With r²SCAN, we obtain for the (11-20) surface of KLaS2 [R-3m] (12.7 Å film) a surface formation energy of 0.73 J/m2.

With PET-OMat-S (machine-learned potential), we obtain for BaSn2Te3 [C2/c, No. 15] a B0 of 25 GPa.